Calculated properties

ordered Cs0.75Rb0.25Cl [Cmmm] was studied in PBEsol, where its volume per atom equals 40 Å³/atom.
Within optB86b-vdW, Sr2CuO4 [I4/mmm] (at 4 GPa) is found to have a volume per atom of 13 Å³/atom.
SnHgZn3S3Te2 [Cm] was studied in r2SCAN+rVV10, where its volume per atom equals 25 Å³/atom.
AgAuAl2O4 [P-3m1] (2/2 SL) was studied in PET-OMat-S (machine-learned potential), where its volume per atom equals 11 Å³/atom.
AgCuAl [Fmmm] was studied in PBEsol, where its volume per atom equals 15 Å³/atom.
Within LDA, ordered ZnS0.5Se0.5 [I-42d] is found to have a volume per atom of 20 Å³/atom.
Mg2Zn2S3Te [P3m1] (at 6 GPa) was studied in SCAN+rVV10, where its volume per atom equals 21 Å³/atom.
Y6Cu2AlIn3 [I4mm] was studied in PBEsol, where its volume per atom equals 23 Å³/atom.
Zr3As4 [I-43d] was studied in HSE06, where its volume per atom equals 19 Å³/atom.
MgAlGaSnAs4 [I-4] (at 4 GPa) was studied in HISS, where its volume per atom equals 23 Å³/atom.
GaO [Immm] was studied in WC, where its volume per atom equals 14 Å³/atom.
Within r2SCAN+rVV10, YTeBr [Pmmn] (biaxially strained by -1% in the (001) plane) is found to have a volume per atom of 34 Å³/atom.
TiVInC [P6_3mc] was studied in HSE06, where its volume per atom equals 14 Å³/atom.
Within PBEsol, CdAu5Al [P4/mmm] is found to have a volume per atom of 18 Å³/atom.
SrAu2Zn2 [Fmmm] was studied in HSEsol, where its volume per atom equals 21 Å³/atom.
Mg3Zn3SSe2Te3 [Pm] was studied in LDA, where its volume per atom equals 26 Å³/atom.